Calculated properties

Formula  Case  Method  Remark  Result
solid Cr(C14H16)(CO)3 (C14H16 has SMILES C=C(C)CC1=C(C)Cc2ccccc21)  molecular crystal, space group P21/c, 4 formula units per primitive cell  r2SCAN-D4//rev-vdW-DF2  the same calculation in rev-vdW-DF2 missed its lab check on differences between like compounds  ΔE<sub>sub</sub> (static, no vibrations) 124.0 kJ/mol; latent heat of sublimation at 298 K, estimated by subtracting 2RT from the static energy 119.1 kJ/mol; D4 term of the sublimation energy excluding zero-point and thermal effects 68.4 kJ/mol
solid Fe(C16H23Si)2 (C16H23Si has SMILES CC(C)(C)c1c[c-]([Si](C)(C)C)c2ccccc12)  molecular crystal, space group P21/c, 4 formula units per primitive cell, an ordered model of a disordered crystal  rev-vdW-DF2  this method missed its lab check on differences between like compounds; this functional's sublimation energies depend on the pseudopotentials  ΔE<sub>sub</sub> (static, no vibrations) 155.7 kJ/mol; latent heat of sublimation at 298 K, estimated by subtracting 2RT from the static energy 150.8 kJ/mol; negative of the intermolecular lattice energy 164.3 kJ/mol; molecular relaxation energy (gas-phase minimum minus isolated molecule at its crystal geometry) -8.6 kJ/mol
solid Ti(C9H27Si4)(NMe2)3 (C9H27Si4 has SMILES C[Si](C)(C)[Si-]([Si](C)(C)C)[Si](C)(C)C)  molecular solid, R3c, 2 f.u. per primitive cell, assumed isostructural with the hafnium analogue  r2SCAN+rVV10//rev-vdW-DF2  the same calculation in rev-vdW-DF2 missed its lab check on differences between like compounds  ΔE<sub>sub</sub> (static, no vibrations) 138.6 kJ/mol; sublimation enthalpy ΔH<sub>sub</sub> at 298 K 135.2 kJ/mol
sublimation Li2(hmds)2(C5H10O)2(s) → Li2(hmds)2(C5H10O)2(g) (C5H10O has SMILES C1CCOCC1)  molecular solid, P21/c, 4 f.u. per primitive cell  r2SCAN-D4//rev-vdW-DF2  the same calculation in rev-vdW-DF2 missed its lab check on differences between like compounds  ΔE<sub>sub</sub> (static, no vibrations) 131.2 kJ/mol; latent heat of sublimation at 298 K, estimated by subtracting 2RT from the static energy 126.2 kJ/mol; D4 term of the sublimation energy excluding zero-point and thermal effects 100.5 kJ/mol
solid Y(C9H15O2)3(bipy) (C9H15O2 has SMILES CC(C)C(=O)C=C([O-])C(C)C)  molecular solid, P-1, 4 f.u. per primitive cell, assumed isostructural with the erbium analogue  rev-vdW-DF2  this method missed its lab check on differences between like compounds; this functional's sublimation energies depend on the pseudopotentials  ΔE<sub>sub</sub> (static, no vibrations) 191.6 kJ/mol; latent heat of sublimation at 298 K, estimated by subtracting 2RT from the static energy 186.6 kJ/mol; negative of the intermolecular lattice energy 213.9 kJ/mol; molecular relaxation energy (gas-phase minimum minus isolated molecule at its crystal geometry) -22.4 kJ/mol
solid C10H24B2N4 (SMILES CN(C)B(C#CB(N(C)C)N(C)C)N(C)C)  molecular solid, P-1, 4 f.u. per primitive cell  r2SCAN+rVV10//rev-vdW-DF2  the same calculation in rev-vdW-DF2 missed its lab check on differences between like compounds  ΔE<sub>sub</sub> (static, no vibrations) 131.2 kJ/mol; latent heat of sublimation at 298 K, estimated by subtracting 2RT from the static energy 126.3 kJ/mol
the sublimation BeCl2(s) → BeCl2(g)  framework structure, space group I41/acd, 16 formula units per primitive cell  PBE0-D4//rev-vdW-DF2  the same calculation in rev-vdW-DF2 missed its lab check on differences between like compounds  ΔE<sub>sub</sub> (static, no vibrations) 142.0 kJ/mol; sublimation enthalpy ΔH<sub>sub</sub> at 298 K 139.0 kJ/mol; D4 term of the sublimation energy excluding zero-point and thermal effects 42.0 kJ/mol
the sublimation 1/2 Al2(CH2SiMe3)4(OSiMe3)2(s) → AlC11H31OSi3(g) (CH2SiMe3 has SMILES C[Si](C)(C)[CH2-])  molecular crystal, space group P-1, 2 formula units per primitive cell, hypothetical packing copied from the In analogue  r2SCAN-D4//rev-vdW-DF2  the same calculation in rev-vdW-DF2 missed its lab check on differences between like compounds  ΔE<sub>sub</sub> (static, no vibrations) 178.3 kJ/mol; latent heat of sublimation at 298 K, estimated by subtracting 2RT from the static energy 173.4 kJ/mol
solid Hf(C8H14NO2)2(NEt2)2 (C8H14NO2 has SMILES COCCN=C(C)C=C(C)[O-])  molecular solid, P21/c, 4 f.u. per primitive cell, assumed isostructural with the zirconium analogue  r2SCAN+rVV10//rev-vdW-DF2  the same calculation in rev-vdW-DF2 missed its lab check on differences between like compounds  ΔE<sub>sub</sub> (static, no vibrations) 166.1 kJ/mol; latent heat of sublimation at 298 K, estimated by subtracting 2RT from the static energy 161.2 kJ/mol
solid W(C11H19N2)2(NtBu)Cl2 (C11H19N2 has SMILES CC(C)(C)c1cc(C(C)(C)C)[n-]n1)  molecular crystal, space group P21/c, 4 formula units per primitive cell, hypothetical packing copied from the Mo analogue, an ordered model of a disordered crystal  r2SCAN-D4//rev-vdW-DF2  the same calculation in rev-vdW-DF2 missed its lab check on differences between like compounds  ΔE<sub>sub</sub> (static, no vibrations) 146.7 kJ/mol; latent heat of sublimation at 298 K, estimated by subtracting 2RT from the static energy 141.7 kJ/mol; D4 term of the sublimation energy excluding zero-point and thermal effects 102.7 kJ/mol
the sublimation Ga2(CH2SiMe3)4(dmae)2(s) → Ga2(CH2SiMe3)4(dmae)2(g) (CH2SiMe3 has SMILES C[Si](C)(C)[CH2-])  molecular crystal, space group C2/c, 2 formula units per primitive cell, hypothetical packing copied from the In analogue  rev-vdW-DF2  this method missed its lab check on differences between like compounds; this functional's sublimation energies depend on the pseudopotentials  ΔE<sub>sub</sub> (static, no vibrations) 170.5 kJ/mol; latent heat of sublimation at 298 K, estimated by subtracting 2RT from the static energy 165.5 kJ/mol; negative of the intermolecular lattice energy 178.5 kJ/mol; molecular relaxation energy (gas-phase minimum minus isolated molecule at its crystal geometry) -8.0 kJ/mol
solid Cr(C10H9)2 (C10H9 has SMILES Cc1ccc2cccc[c-]12)  molecular solid, P21/c, 4 f.u. per primitive cell  r2SCAN-D4//rev-vdW-DF2  the same calculation in rev-vdW-DF2 missed its lab check on differences between like compounds  ΔE<sub>sub</sub> (static, no vibrations) 114.5 kJ/mol; latent heat of sublimation at 298 K, estimated by subtracting 2RT from the static energy 109.6 kJ/mol; D4 term of the sublimation energy excluding zero-point and thermal effects 75.8 kJ/mol
solid Ta(C8H16N2)(C5Me5)(NHtBu) (C8H16N2 has SMILES C=C([N-]C(C)C)[N-]C(C)C)  molecular solid, P21/c, 4 f.u. per primitive cell  r2SCAN+rVV10//rev-vdW-DF2  the same calculation in rev-vdW-DF2 missed its lab check on differences between like compounds  ΔE<sub>sub</sub> (static, no vibrations) 139.9 kJ/mol; latent heat of sublimation at 298 K, estimated by subtracting 2RT from the static energy 135.0 kJ/mol
solid Ba(C11H14F6NO3)2 (C11H14F6NO3 has SMILES CCOCCOCCN=C(C=C([O-])C(F)(F)F)C(F)(F)F)  molecular solid, space group P21, 4 formula units in the primitive cell  r2SCAN-D4//rev-vdW-DF2  the same calculation in rev-vdW-DF2 missed its lab check on differences between like compounds  ΔE<sub>sub</sub> (static, no vibrations) 173.0 kJ/mol; latent heat of sublimation at 298 K, estimated by subtracting 2RT from the static energy 168.0 kJ/mol; D4 term of the sublimation energy excluding zero-point and thermal effects 100.6 kJ/mol
solid Hf(C11H20N3)(iPr-guan)(NMe2)2 (C11H20N3 has SMILES CC(C)(C)n1ccn(C(C)(C)C)c1=[N-])  molecular crystal, space group P212121, 4 formula units per primitive cell, hypothetical crystal structure derived from that of the Ti analogue  r2SCAN-D4//rev-vdW-DF2  the same calculation in rev-vdW-DF2 missed its lab check on differences between like compounds  ΔE<sub>sub</sub> (static, no vibrations) 127.9 kJ/mol; latent heat of sublimation at 298 K, estimated by subtracting 2RT from the static energy 122.9 kJ/mol; D4 term of the sublimation energy excluding zero-point and thermal effects 93.5 kJ/mol
sublimation Al2(C11H21N3Si2)2(Me)2(s) → Al2(C11H21N3Si2)2(Me)2(g) (C11H21N3Si2 has SMILES C[Si](C)(C)N=c1cccc([N-][Si](C)(C)C)[n-]1)  molecular solid, P21/c, 4 f.u. per primitive cell  rev-vdW-DF2  this method missed its lab check on differences between like compounds; this functional's sublimation energies depend on the pseudopotentials  ΔE<sub>sub</sub> (static, no vibrations) 157.9 kJ/mol; latent heat of sublimation at 298 K, estimated by subtracting 2RT from the static energy 153.0 kJ/mol; negative of the intermolecular lattice energy 167.9 kJ/mol; molecular relaxation energy (gas-phase minimum minus isolated molecule at its crystal geometry) -9.9 kJ/mol